Simulation summary

* rhombohedral Te₂Se (space group R3m, #160): r2SCAN+rVV10 and r2SCAN dominant Raman mode frequency 135 cm⁻¹, strongest Raman peak area as % of total spectral area 56, scattering efficiency of the strongest Raman line 200000 ×10⁻⁹ per cm per sr, total Raman scattering efficiency S 350000 ×10⁻⁹ per cm per sr, mean ε_∞ 22.41
* orthorhombic SnGeS₂ (space group Pmn2₁, #31): r2SCAN+rVV10 and r2SCAN dominant Raman mode frequency 206 cm⁻¹, strongest Raman peak area as % of total spectral area 23, scattering efficiency of the strongest Raman line 14000 ×10⁻⁹ per cm per sr, total Raman scattering efficiency S 61000 ×10⁻⁹ per cm per sr, mean ε_∞ 11.97
* ZnSnAsP (space group I212121): r2SCAN meta-GGA dominant Raman mode frequency 210 cm⁻¹, strongest Raman peak area as % of total spectral area 35, scattering efficiency of the strongest Raman line 9500 ×10⁻⁹ per cm per sr, total Raman scattering efficiency S 27000 ×10⁻⁹ per cm per sr, mean ε_∞ 11.94
* tetragonal Zn₅SeS₄ (space group I-4m2, #119): r2SCAN meta-GGA dominant Raman mode frequency 273 cm⁻¹, strongest Raman peak area as % of total spectral area 29, scattering efficiency of the strongest Raman line 17 ×10⁻⁹ per cm per sr, total Raman scattering efficiency S 58 ×10⁻⁹ per cm per sr, mean ε_∞ 5.61
* tetragonal SrZn₂WN₄ (space group I-42m, #121): r2SCAN meta-GGA dominant Raman mode frequency 895 cm⁻¹, strongest Raman peak area as % of total spectral area 60, scattering efficiency of the strongest Raman line 1400 ×10⁻⁹ per cm per sr, total Raman scattering efficiency S 2400 ×10⁻⁹ per cm per sr, mean ε_∞ 6.52
* monoclinic Sr₂Sc₂O₅ (space group C2/m, #12): r2SCAN meta-GGA dominant Raman mode frequency 605 cm⁻¹, strongest Raman peak area as % of total spectral area 25, scattering efficiency of the strongest Raman line 98 ×10⁻⁹ per cm per sr, total Raman scattering efficiency S 390 ×10⁻⁹ per cm per sr, mean ε_∞ 3.73
* tetragonal Ca₅Sb₃F (space group I4/mcm, #140): r2SCAN+rVV10 and r2SCAN dominant Raman mode frequency 278 cm⁻¹, strongest Raman peak area as % of total spectral area 36, scattering efficiency of the strongest Raman line 6100 ×10⁻⁹ per cm per sr, total Raman scattering efficiency S 17000 ×10⁻⁹ per cm per sr, mean ε_∞ 9.35
* type-II clathrate Ge (space group Fd-3m, #227): r2SCAN meta-GGA dominant Raman mode frequency 78 cm⁻¹, strongest Raman peak area as % of total spectral area 26, scattering efficiency of the strongest Raman line 750 ×10⁻⁹ per cm per sr, total Raman scattering efficiency S 2800 ×10⁻⁹ per cm per sr, mean ε_∞ 11.57; vs observed: Ge (cubic, Fd-3m): electronic permittivity = 16
* tetragonal Ag₂CdGeS₄ (space group I-42m, #121): r2SCAN meta-GGA dominant Raman mode frequency 349 cm⁻¹, strongest Raman peak area as % of total spectral area 50, scattering efficiency of the strongest Raman line 6200 ×10⁻⁹ per cm per sr, total Raman scattering efficiency S 12000 ×10⁻⁹ per cm per sr, mean ε_∞ 6.54
* monoclinic Ag₂SiTe₃ (space group Cc, #9): r2SCAN+rVV10 and r2SCAN dominant Raman mode frequency 52 cm⁻¹, strongest Raman peak area as % of total spectral area 17, scattering efficiency of the strongest Raman line 14000 ×10⁻⁹ per cm per sr, total Raman scattering efficiency S 83000 ×10⁻⁹ per cm per sr, mean ε_∞ 10.78
* columbite-type MgV₂O₆ (space group Pbcn, #60): r2SCAN meta-GGA dominant Raman mode frequency 606 cm⁻¹, strongest Raman peak area as % of total spectral area 33, scattering efficiency of the strongest Raman line 3000 ×10⁻⁹ per cm per sr, total Raman scattering efficiency S 9100 ×10⁻⁹ per cm per sr, mean ε_∞ 5.60
* monoclinic HfTeO₅ (space group C2/c, #15): r2SCAN meta-GGA dominant Raman mode frequency 892 cm⁻¹, strongest Raman peak area as % of total spectral area 50, scattering efficiency of the strongest Raman line 340 ×10⁻⁹ per cm per sr, total Raman scattering efficiency S 680 ×10⁻⁹ per cm per sr, mean ε_∞ 4.12
* ZnGa2SiAs4 (space group I-42m): r2SCAN meta-GGA dominant Raman mode frequency 258 cm⁻¹, strongest Raman peak area as % of total spectral area 26, scattering efficiency of the strongest Raman line 1100 ×10⁻⁹ per cm per sr, total Raman scattering efficiency S 4300 ×10⁻⁹ per cm per sr, mean ε_∞ 11.27
* CaCN2 (space group R-3m): r2SCAN meta-GGA dominant Raman mode frequency 249 cm⁻¹, strongest Raman peak area as % of total spectral area 77, scattering efficiency of the strongest Raman line 440 ×10⁻⁹ per cm per sr, total Raman scattering efficiency S 570 ×10⁻⁹ per cm per sr, mean ε_∞ 3.20
* 24R-SiC: r2SCAN meta-GGA dominant Raman mode frequency 792 cm⁻¹, strongest Raman peak area as % of total spectral area 31, scattering efficiency of the strongest Raman line 45 ×10⁻⁹ per cm per sr, total Raman scattering efficiency S 140 ×10⁻⁹ per cm per sr, mean ε_∞ 6.59; vs observed: SiC (phase not stated): electronic permittivity = 6.7 (table mostly at 300 K)
* Ca4GeN4 (space group P21/c): r2SCAN meta-GGA dominant Raman mode frequency 110 cm⁻¹, strongest Raman peak area as % of total spectral area 9, scattering efficiency of the strongest Raman line 130 ×10⁻⁹ per cm per sr, total Raman scattering efficiency S 1400 ×10⁻⁹ per cm per sr, mean ε_∞ 5.47